Computed values

the palladium platinum germanide Pd3PtGe2 (space group #72) was studied in r2SCAN, where its unscreened intraband plasma energy equals 2.87 eV, its smallest eigenvalue of the unscreened plasma frequency tensor equals 2.40 eV, its lowest plasmon excitation energy equals 16.13 eV, its −ε′/ε″ (633 nm) equals 0.27, its solar absorptance at zero transmittance equals 43 % and its daylight transmittance of a 10 nm film equals 25 %.

Lu5Si3B (space group P63/mcm) was studied in r2SCAN, where its unscreened intraband plasma energy equals 2.56 eV, its smallest eigenvalue of the unscreened plasma frequency tensor equals 2.00 eV, its lowest plasmon excitation energy equals 15.75 eV, its solar absorptance at zero transmittance equals 47 %, its daylight transmittance of a 10 nm film equals 28 % and its hyperbolic spectral bandwidth Δ(ħω) equals 0.00 eV.

the nickel aluminum silicide NiAlSi (space group #166) was studied in r2SCAN, where its unscreened intraband plasma energy equals 6.62 eV, its smallest eigenvalue of the unscreened plasma frequency tensor equals 6.15 eV, its lowest plasmon excitation energy equals 18.52 eV, its solar absorptance at zero transmittance equals 38 %, its daylight transmittance of a 10 nm film equals 41 % and its hyperbolic spectral bandwidth Δ(ħω) equals 0.00 eV.

intermetallic Sc2Zr2Rh3 (space group #166) was studied in r2SCAN, where its unscreened intraband plasma energy equals 3.95 eV, its smallest eigenvalue of the unscreened plasma frequency tensor equals 3.08 eV, its lowest plasmon excitation energy equals 11.94 eV, its solar absorptance at zero transmittance equals 48 %, its daylight transmittance of a 10 nm film equals 30 % and its hyperbolic spectral bandwidth Δ(ħω) equals 0.00 eV.